PBEsol on HSE06 geometries gives a nearest-neighbor Si_Hf–Si_Hf pair in baddeleyite-type hafnia (charge -1, spin 1/2, about C1 symmetry, nucleus: O with 1 Si at 1.70 Å and 2 Hf at 2.11 to 2.15 Å, 1.7 Å from the atom with the most spin) (remark: this charge is never the stable one) a ¹⁷O Fermi contact term of -27.1 MHz, an anisotropic ¹⁷O hyperfine coupling constant b (A∥ = a + 2b) of -7.71 MHz, a ¹⁷O NQCC of 2.15 MHz and a local spin population from Voronoi analysis of 0.048 electrons.

r2SCAN on HSE06 geometries gives vanadium (V, which isn't a vacancy) on Zr's site in monoclinic ZrO2 (P21/c) (charge -2, spin 3/2, about C1 symmetry, nucleus: O with 3 Zr at 2.08 to 2.15 Å, 2.71 Å from the atom with the most spin) (remark: in a test radical the isotropic part was over 25% off the all-electron value) a ¹⁷O Fermi contact term of -7.66 MHz and an anisotropic ¹⁷O hyperfine coupling constant b (A∥ = a + 2b) of -1.03 MHz.